Simulation summary

PET-MAD-S 1.6 (machine-learned potential) run on Sb5Ga3N4As4 (R3m) (remark: without LO-TO splitting) finished: maximum zone-center phonon frequency (no LO-TO splitting) = 564 1/cm
PET-OMat-S (machine-learned potential) run on Y6MoO12 (yttrium molybdenum oxide) (R-3) (remark: without LO-TO splitting) finished: maximum zone-center phonon frequency (no LO-TO splitting) = 719 1/cm
PBEsol run on Mn-Fe-Al compound Mn3FeAl4 (P4/mmm) (remark: without LO-TO splitting) finished: maximum zone-center phonon frequency (no LO-TO splitting) = 365 1/cm
PET-OMat-S (machine-learned potential) run on Ca-Mg-Co compound Ca2MgCo2 (Immm) (remark: without LO-TO splitting) finished: maximum zone-center phonon frequency (no LO-TO splitting) = 293 1/cm
r2SCAN+D3(BJ) run on C18H10Cl2 (P-1), at 4 gigapascals (remark: without LO-TO splitting) finished: maximum zone-center phonon frequency (no LO-TO splitting) = 3232 1/cm
BEEF-vdW run on Rb3SbTe4 (I-43m) (remark: without LO-TO splitting) finished: maximum zone-center phonon frequency (no LO-TO splitting) = 172 1/cm
r2SCAN+D3(BJ) run on CuAlTe2 (copper aluminum telluride) (Pm) (remark: without LO-TO splitting) finished: maximum zone-center phonon frequency (no LO-TO splitting) = 354 1/cm
r2SCAN run on Fe-Mn compound Fe2Mn (Immm) (remark: not the ground state; doubtful; without LO-TO splitting) finished: maximum zone-center phonon frequency (no LO-TO splitting) = 255 1/cm
PET-OMat-S (machine-learned potential) run on ordered AlZrTe0.5Se0.5 (P4mm) (remark: without LO-TO splitting) finished: maximum zone-center phonon frequency (no LO-TO splitting) = 337 1/cm
HSE06+D3(BJ) run on C3H5F5NNb (Pna2_1) (remark: without LO-TO splitting) finished: maximum zone-center phonon frequency (no LO-TO splitting) = 3192 1/cm
PET-OMat-S (machine-learned potential) run on LaCoGe6 (P4/mmm) (remark: without LO-TO splitting) finished: maximum zone-center phonon frequency (no LO-TO splitting) = 214 1/cm
PBEsol run on Cr-Fe-Pd compound CrFe5Pd2 (I4/mmm) (remark: doubtful; without LO-TO splitting) finished: maximum zone-center phonon frequency (no LO-TO splitting) = 278 1/cm